{"compound": "Ru2SrO6", "space_group": "#162", "system": "substitutional Al on the O site (Al_O), 16.7% Al substitution", "method": "r²SCAN", "avg. dopant–NN distance (2 neighbors) [Å]": 1.807, "volumetric strain based on volume per atom [%]": -0.037}
{"compound": "As2Se5", "space_group": "Fdd2", "system": "P substituting for Se (next to 1 As and 1 Se), 1 in 20", "method": "PBEsol", "avg. dopant–NN distance (2 neighbors) [Å]": 2.280, "volumetric strain based on volume per atom [%]": -4.248}
{"compound": "RbCl3", "space_group": "#2", "system": "substitutional Br on the Cl site (Br_Cl) (site 2 of 3), 1 in every 18 substituted", "method": "HSE06", "avg. dopant–NN distance (2 neighbors) [Å]": 2.391}
{"compound": "Ba2ZnBi2", "space_group": "C2/c", "system": "S substituting for Bi, 1 in 12", "method": "r²SCAN", "remark": "doubtful: the result may have an error that comes from the set-up or the analysis", "avg. dopant–NN distance (2 neighbors) [Å]": 2.923}
{"compound": "antiperovskite InTi3N", "system": "substitutional Zr on the Ti site (Zr_Ti), 4.17% Zr substitution", "method": "r²SCAN", "remark": "doubtful: the cells may differ in a second way, such as a distortion that only some of them made, so their differences needn't come from the stated change", "avg. dopant–NN distance (2 neighbors) [Å]": 2.269}
{"compound": "cubic BaZrO3", "space_group": "Pm-3m", "system": "P substituting for O, 16.7% P", "method": "PBEsol", "avg. dopant–NN distance (2 neighbors) [Å]": 2.597, "volumetric strain based on volume per atom [%]": 11.28}
{"compound": "AlGaBAs3", "space_group": "#6", "system": "substitutional S on the As site (S_As) (site 6 of 6), 1 in every 24 substituted", "method": "PBEsol", "remark": "doubtful: the cell may not be fully relaxed", "avg. dopant–NN distance (2 neighbors) [Å]": 2.041}
{"compound": "MnTl2MgF6", "space_group": "#225", "system": "substitutional Cl on the F site (Cl_F), 1 in every 18 substituted", "method": "r²SCAN", "avg. dopant–NN distance (2 neighbors) [Å]": 2.449, "volumetric strain based on volume per atom [%]": 4.152}
{"compound": "BaTiO3", "space_group": "Amm2", "system": "S substituting for O (next to 2 Ti), 1 in 24", "method": "HSE06", "avg. dopant–NN distance (2 neighbors) [Å]": 2.333, "volumetric strain based on volume per atom [%]": 4.326}
{"compound": "davemaoite (CaSiO3)", "space_group": "#221", "system": "substitutional Se on the O site (Se_O), 1 in every 24 substituted", "method": "HSE06", "avg. dopant–NN distance (2 neighbors) [Å]": 2.176, "volumetric strain based on volume per atom [%]": 6.394}
{"compound": "HgAuKS2", "space_group": "#2", "system": "substitutional Mg on the Au site (Mg_Au), 1 in every 6 substituted", "method": "PBEsol", "avg. dopant–NN distance (2 neighbors) [Å]": 2.428, "volumetric strain based on volume per atom [%]": 3.011}
{"compound": "Rb3KAg2P2", "space_group": "Pm", "system": "Hg substituting for Ag, 1 in 8", "method": "r²SCAN", "remark": "doubtful: two programs disagree under PBEsol", "avg. dopant–NN distance (2 neighbors) [Å]": 2.477}
{"compound": "BaTeO4", "space_group": "#14", "system": "substitutional P on the O site (P_O) (site 2 of 4), 1 in every 32 substituted", "method": "HSE06", "avg. dopant–NN distance (2 neighbors) [Å]": 2.460, "volumetric strain based on volume per atom [%]": 2.083}
{"compound": "VBr2I", "space_group": "#63", "system": "substitutional S on the Br site (S_Br), 1 in every 16 substituted", "method": "r²SCAN+D3(BJ)", "avg. dopant–NN distance (2 neighbors) [Å]": 2.232}
{"compound": "SnTiBa2O6", "space_group": "#225", "system": "substitutional Se on the O site (Se_O), 1 in every 24 substituted", "method": "r²SCAN", "remark": "doubtful", "avg. dopant–NN distance (2 neighbors) [Å]": 2.398, "volumetric strain based on volume per atom [%]": 5.736}
{"compound": "AsTeS2", "space_group": "#1", "system": "substitutional I on the S site (I_S) (site 1 of 4), 25% I substitution", "method": "r²SCAN+D3(BJ)", "avg. dopant–NN distance (2 neighbors) [Å]": 3.015, "volumetric strain based on volume per atom [%]": -0.507}